Crystal; Symmetry; System; Functional; Remark; Result
La3As2Se; Immm; cell parameters taken from La3As2S; LDA; -; density of states within about 0.2 eV of the Fermi energy 0.315 states/eV per atom
BaB2GeO6; R-3; uniaxial [0001] strain of -1.5%; DD-RSH-CAM; -; computed minimum direct energy gap 8.719 eV
ordered HgSe0.25Te0.75; Amm2; -; PBEsol; without LO-TO splitting; highest-frequency Γ mode without LO–TO splitting 152 cm-1
AgBaIBr2; C2/m; -; r²SCAN; -; average volume per atom 36.9 A^3/atom